First-principles data

Crystal & Symmetry & Case & Theory & Remark & Result \\
\hline
β-Ga$_2$O$_3$(010), hydroxylated, terminal OH 5.8 nm⁻², bridging OH 5.8 nm⁻² & - & reaction O-H* + O-Ga(OH)2* → (O)2Ga(OH)* + H2O (condensation; following O-H* + GaMe3 → O-GaMe2* + CH4 and then O-GaMe2* + H2O → O-GaMe(OH)* + CH4 and then O-GaMe(OH)* + H2O → O-Ga(OH)2* + CH4; the grafted Ga is bonded to one O and one OH of the surface), in-plane supercell area 1.37 nm² & rev-vdW-DF2//r2SCAN+rVV10 & not checked against measurements; may be largely strain & reaction energy (to the separated products) 1.59 eV; reaction energy (to the adsorbed products, before desorption) 0.43 eV; desorption energy of the gaseous product 1.16 eV \\
a-InGaZnO (In:Ga:Zn = 2:1:2) & - & O atom (bonded to 1 In, 1 Ga and 2 Zn; 3.56 Å from the defect) at interstitial H (charge -1; as a hydroxyl; nearest metals In at 2.7 Å, Zn at 2.7 Å, Zn at 2.7 Å, Ga at 2.9 Å and Zn at 3.0 Å) & r²SCAN & not checked against measurements; a learned potential made the glass; metals trap two of the electrons, and in HSE06 such forms are almost never as stable as charge +1; includes a lasting rearrangement of the glass; without the cell's charged background, about 0.2 eV higher per unit of positive charge; with the core hole its sign may differ & initial-state O 1s binding-energy shift (relative to its element's mean in the defect-free film) 0.04 eV; initial-state O 1s binding-energy shift (relative to the same atom without the defect) -0.35 eV \\
sapphire (Al$_2$O$_3$) & - & pair made of hafnium substituting for aluminum and carbon substituting for aluminum (Hf$_\text{Al}$–C$_\text{Al}$), charge +1, spin 1/2, about C3 symmetry, nucleus: Al with 6 O at 1.84 to 1.96 Å, 2.95 Å from the atom with the most spin, mean of 3 alike & HSE06 & this charge is never the stable one & quadrupole coupling eQVzz/h of ²⁷Al 5.42 MHz; field-gradient asymmetry η 0.39; net spin on the atom (in its Voronoi cell) 0.003 electrons; net s spin on the atom (in its PAW sphere) 0.001 electrons; net p spin on the atom (in its PAW sphere) 0.001 electrons; net d spin on the atom (in its PAW sphere) 0.001 electrons \\
interstitial H in amorphous In-Sn-Zn oxide (In:Sn:Zn = 3:1:2) & - & 145-atom sample no. 5 & DD-PBE0 + transition-state theory with r2SCAN prefactors & a learned potential made the glass; the activation energy is too high, to judge by measurements on In-Ga-Zn oxides & log10 of the defect's diffusivity in cm²/s (charge +1, at 100 °C) -17.7; log10 of the defect's diffusivity in cm²/s (charge +1, at 200 °C) -14.5; log10 of the defect's diffusivity in cm²/s (charge +1, at 300 °C) -12.5; log10 of the defect's diffusivity in cm²/s (charge +1, at 400 °C) -11.1 \\
clean Ti(0001) & - & O atom (in C5H7O; bonded to C, and to 3 Ti of the surface) of reacted acetylacetone (enol) (split into C5H7O (on Ti), O (on Ti) and H (on Ti)), coverage 0.84 × 10¹⁴ cm⁻² & r2SCAN ΔSCF on r2SCAN+rVV10 geometries & its lab check passed, but had no case like this; other products may be lower & core-level O 1s binding energy (from the Fermi level, calibrated to one measured line) 531.63 eV \\
reaction Ru(Me-amd)2(CO)2* → Ru(Me-amd)2(CO)* + CO* on Ru(0001) precovered with 10.1 H per nm² & - & 1.59 nm² cell, Me-amd: N,N'-dimethylacetamidinate & r2SCAN+rVV10//rev-vdW-DF2 & the same calculation in rev-vdW-DF2 missed its lab check on clean surfaces' barriers; the search may have missed a lower arrangement of the layer; the clean surface was searched harder than the layer & energy of the transition state less that on the clean surface, both relative to the gas 1.25 eV \\
rutile TiO$_2$ & - & osmium substituting for titanium (Os$_\text{Ti}$), charge +1, spin 3/2, about D2h symmetry, nucleus: O with 1 Os at 1.96 Å and 2 Ti at 1.99 to 2.00 Å, 1.96 Å from the atom with the most spin, mean of 2 alike & HSE06 & - & principal ¹⁷O hyperfine value (smallest in size) -0.57 MHz; principal ¹⁷O hyperfine value (middle in size) -5.01 MHz; principal ¹⁷O hyperfine value (largest in size) 5.26 MHz; core-polarization part of the isotropic ¹⁷O hyperfine coupling 3.41 MHz \\
near-interface O interstitial in SiO$_2$/Si(111) & - & bonded to 2 Si (charge 0) or 2 Si (charge -2), 0.7 Å into Si from interface 1 & HSE06 & one site in one model & net spin moment (charge state 0) 0.00 μB; length of the O atom's shortest bond, to Si (charge state 0) 1.613 Å; intrinsic atomic orbital (IAO) charge of the O atom (charge state 0) -0.89 e \\
hexagonal La$_2$O$_3$(0001) hydroxylated to 10.0 OH groups/nm² & - & C atom (in C2H6AlO; bonded to 3 H and C) of the adsorbed product of the step O-AlEt2* + H2O → O-AlEt(OH)* + C2H6 (earlier: AlEt3 monomer binds at O-H and loses Et as C2H6), coverage 0.83 × 10¹⁴ cm⁻² & PBEsol ΔSCF on r2SCAN+rVV10 geometries & its lab check passed, but had no case like this; one of several forms of this termination; the surface is metastable, as it has a lower form; the product may have lower forms; a little less sure, as it converged slowly & core-level C 1s binding energy (from the vacuum level of the adsorbate-free surface, calibrated to one measured line) 289.01 eV \\
ZrO$_2$(001) (monoclinic, hydroxylated, 7.5 bridging OH/nm²) & - & band of the skeletal bend at Mo bonded to Cl and five O (mixed with the antisymmetric Zr-O stretch of O bonded to Mo and two Zr; one mode per cell) at the reacting site after the step O-H* + MoO2Cl2 → O-MoO2Cl* + HCl, 1.1 nm² per periodic cell & r2SCAN+rVV10 & the product may have lower forms; less sure, as it couples to atoms that were held & share of the named motion in the band 29 % \\
pristine (010) facet of Pnma NiSi (smallest lattice constant b) & - & surface Ni atom (bonded to 6 Si, and to Ti of the adsorbate; 1.5 Å below the adsorbate-free surface's top heavy atom; one of 2 alike) beside intact adsorbed TiI4, coverage 0.89 × 10¹⁴ cm⁻² & r2SCAN on r2SCAN+rVV10 geometries & the thin slab distorts; the surface is metastable, as it has a lower form; partly dissociated, with a bond stretched by over 18%; at best metastable, as a reacted form is lower & Bader charge of Ni (ground state) -0.45 e; Bader charge of Ni (with the core hole, counting its charge) -0.06 e; range of the initial-state Ni 2p3/2 shifts over the like atoms (highest less lowest) 0.12 eV \\
argutite (GeO$_2$) & - & tungsten substituting for germanium (W$_\text{Ge}$), spin-polarized, total moment 1 μB at charge state +1 and 2 μB at charge state 0 & r²SCAN & one charge would lose its carrier to a band; this method missed its lab check & transition level above valence band (+1/0) 2.61 eV; transition level below conduction band (+1/0) -0.11 eV \\
amorphous InZnO_x (In/Zn = 5/1) & - & O atom (of a hydroxyl; neighbours In at 2.16 Å (which has 6 O), In at 2.25 Å (5 O); H at 0.981 Å; 0.98 Å from the defect) at interstitial H (charge +1; as a hydroxyl; nearest metals In at 2.6 Å, In at 2.6 Å, In at 2.6 Å, In at 2.8 Å and In at 3.4 Å) & r²SCAN & not checked against measurements; a learned potential made the glass; without the cell's charged background, about 0.2 eV higher per unit of positive charge; with the core hole its sign may differ & initial-state O 1s binding-energy shift (relative to its element's mean in the defect-free film) 0.52 eV; initial-state O 1s binding-energy shift (relative to the same atom without the defect) 1.17 eV \\
amorphous SiO2 with 4.1 Si-CH3 per nm² & - & band of the symmetric Si-C stretch of CH3 bonded to Si (one mode per cell), 1.5 nm² per periodic cell & r2SCAN+rVV10 & such values missed their lab check in r2SCAN+rVV10; one small patch, and a learned potential made the glass; less sure, as it couples to atoms that were held & harmonic wavenumber 695 cm-1; harmonic wavenumber with D in place of H 595 cm-1 \\
NiSi2 & Fm-3m & H trapped at a vacancy of Si, H next to 1 Ni and 1 Si & r²SCAN & not checked against measurements & binding energy of interstitial H to the vacancy (positive if they attract, without zero-point energy) 1.23 eV; binding energy of interstitial H to the vacancy (positive if they attract, with zero-point energy) 1.18 eV \\
HfSiO4 & I41/amd & N on O's site, net spin 1 μB at charge 0 and 0 μB at charge -1 & DD-r2SCAN & from an extrapolated curve; such barriers missed their lab check, and real ones can be far lower & classical capture barrier from the configuration-coordinate curves (hole capture at charge -1) 0.94 eV \\
zircon (ZrSiO$_4$) & - & hydrogen in an interstitial position (H$_\text{i}$), charge 0, spin 1/2, about C1 symmetry, nucleus: O with 1 H at 0.99 Å, 1 Si at 1.69 Å and 2 Zr at 2.32 to 2.46 Å, 2.32 Å from the atom with the most spin & r2SCAN on HSE06 geometries & this charge is never the stable one & quadrupole coupling eQVzz/h of ¹⁷O -5.91 MHz; net spin on the atom (in its Voronoi cell) 0.025 electrons \\
a-InGaZnO (In:Ga:Zn = 1:4:1) & - & Ga atom (bonded to 5 O; 3.85 Å from the defect) at an O vacancy holding one H (charge +1; as H on metal; the missing O was bonded to 2 Ga; nearest metals Ga at 1.8 Å, Ga at 2.4 Å, Zn at 2.7 Å, Ga at 2.9 Å and Zn at 3.0 Å) & LAK on r2SCAN geometries & such values missed their lab check; a learned potential made the glass & quadrupole coupling C_Q of ⁷¹Ga 15.2 MHz \\
S on O's site near the interface of amorphous HfO2 on monolayer MoS2 & - & 0.9 Å into the amorphous HfO2 from interface 2, at a site bonded to 3 Hf & HSE06+D3(BJ) & one site in one model & net spin moment (charge state +6) 0.00 μB; length of the S atom's shortest bond, to O (charge state +6) 1.521 Å; intrinsic atomic orbital (IAO) charge of the S atom (charge state +6) 1.66 e \\
clean p(2×2)-reconstructed Ge(100) surface with asymmetric (buckled) dimers after uptake of 12.5 I atoms/nm² & - & 1.28 nm² slab cell & r2SCAN+rVV10 & a lower structure may exist; a rebuilt layer, which a real surface needn't reach; this method missed its lab check on level shifts & shift of the vacuum level from the unmodified surface (against the potential deep in the slab) 0.96 eV \\
amorphous InZnO_x (In/Zn = 2/1) & - & O atom (neighbours Zn at 1.93 Å (which has 4 O), Zn at 2.03 Å (4 O), Zn at 2.05 Å (4 O), In at 2.22 Å (6 O)), quenched sample no. 1, free of defects, convolved with a 1 eV broadening function, energies calibrated on the observed peak of ZnO & r2SCAN with a full core hole & not checked against measurements; a learned potential made the glass & peak cross-section of the O K-edge absorption (1st of 3 peaks) 1.18 Mb; peak cross-section of the O K-edge absorption (2nd of 3 peaks) 0.50 Mb; peak cross-section of the O K-edge absorption (3rd of 3 peaks) 0.40 Mb \\
amorphous Si$_3$N$_4$ surface terminated with 4.3 NH$_2$ and 4.3 NH groups per nm² & - & band of the N-H stretch of NH bonded to Hf and Si (one mode per cell) at the reacting site after the step N-H* + HfCl4 → N-HfCl3* + HCl, 1.2 nm² per periodic cell & r2SCAN+rVV10 & one small patch, and a learned potential made the glass; the product may have lower forms & mean length of the stretching bonds 1.013 Å; Cartesian force constant between the bond's two atoms (along the bond) 42.0 eV/Å² \\
2H-WS$_2$ & - & pair made of hydrogen in an interstitial position and molybdenum substituting for tungsten (H$_\text{i}$–Mo$_\text{W}$), 2H polytype, at the measured lattice, charge +1, Cs symmetry, local vibrational mode: the 2nd highest of 5 & r²SCAN & - & isotope shift of the harmonic wavenumber (D in place of the defect's H) -461.2 cm-1; harmonic H/D wavenumber ratio (D in place of the defect's H) 1.411 \\
post-reaction complex for the gas-phase ligand metathesis In(CH$_3$)F$_2$ + Al(CH$_3$)$_3$ → In(CH$_3$)$_2$F + Al(CH$_3$)$_2$F & - & spin multiplicity 1 & ωB97X-D3(BJ) & - & entropy at 298 K and 1 bar relative to the separated reactants -178.4 J/(mol K); F-Al distance (additional bond between the two reactants) 1.80 Å; F-Al Mayer bond order (additional bond between the two reactants) 0.66; total Hirshfeld charge on the first reactant's atoms 0.05 e \\
monoclinic HfO2 & P21/c & Sn on Hf's site next to interstitial O, charge -1, spin 1/2, about C1 symmetry, nucleus: O with 3 Hf at 2.04 to 2.10 Å, 4.45 Å from the atom with the most spin & HSE06 & this charge is never the stable one & principal ¹⁷O hyperfine value (smallest in size) -1.87 MHz; principal ¹⁷O hyperfine value (middle in size) -2.02 MHz; principal ¹⁷O hyperfine value (largest in size) -10.8 MHz; core-polarization part of the isotropic ¹⁷O hyperfine coupling 2.30 MHz \\
a-Hf$_2$Si$_2$O$_5$N$_2$ & - & reaction Hf-N + H2 → Hf-H + H-N of one molecule with one Hf-N bond, one typical bond, r = 2.41 Å, θ(Hf–N–X) = 90°/97°/129°, nearest neighbors of attacked Hf: 5 O and 3 N, of leaving N: 2 Si and 2 Hf & r2SCAN+rVV10 & barely checked against measurements; a learned potential made the glass; other bonds change too; probably about 0.2 eV too low, to judge by coupled cluster on molecules; the search is unsure in glasses with a metal; the attacked bond doesn't fully break; the product is barely a minimum & transition-state energy (relative to the free gas and the empty glass) 2.38 eV; activation barrier (from the molecule's lowest state beside the bond) 1.94 eV \\
bare Pt(111) & - & ordered monolayer of the amine C6H7N (R-NH2 → RNH2*, R = phenyl), 5 molecules per nm², 2 per cell & optB88-vdW on rev-vdW-DF2 geometries & not checked against measurements; noisy by about 0.05 eV & work function of the uncoated surface 5.98 eV \\
amorphous silicon oxycarbide with 9% C and without H, containing one interstitial Mg atom & - & in the 0 charge state, mean over the most stable site of each cell & HSE06 on r2SCAN geometries & not checked against measurements; the glass is a bond-switching model & solution energy (against a free Mg atom) -1.87 eV \\
the reaction MoH2Cp2* → MoH2(cyclo[CCHCHCHCH])(Cp)* + H* on Si-terminated tetragonal MoSi2(112) precovered with 3.0 (Cp) per nm² & - & 1.65 nm² cell & r2SCAN+rVV10//rev-vdW-DF2 & the same calculation in rev-vdW-DF2 missed its lab check on clean surfaces' barriers; the search may have missed a lower arrangement of the layer & activation barrier from the adsorbed reactant 1.24 eV; energy of the transition state relative to the gas-phase reactant 0.16 eV \\
perovskite BaZrO3 with 1 Ta for Zr and 1 N for O in 8 formula units & - & lowest arrangement found, stress-free, space group P4 & r2SCAN+rVV10 & not checked against measurements; its symmetry isn't settled & mean bond length of Ba 2.957 Å; shortest bond of Ba 2.897 Å; effective coordination number of Ba 12.0; largest displacement of Ba from its ideal site 0.04 Å; mean bond length of Zr 2.099 Å; shortest bond of Zr 2.080 Å \\
vapor-phase oxidative addition (OA) step Ni(PF$_3$)$_3$ + CH$_3$CH$_2$I → Ni(C$_2$H$_5$)I(PF$_3$)$_3$ & - & - & ωB97X-D3(BJ) & - & activation entropy at 298 K and 1 bar (from separated reactants, singlet path) -185.9 J/(mol K); zero-point contribution to the activation enthalpy (from separated reactants, singlet path) 0.5 kJ/mol \\
Ti$_2$AlN & P6$_3$/mmc & magnesium diffusing by the vacancy mechanism, Al-site substitutional–vacancy pair, vacancy also on the Al site & RPBE on r2SCAN geometries & not checked against measurements & solute-vacancy binding energy (positive if they attract) -0.03 eV \\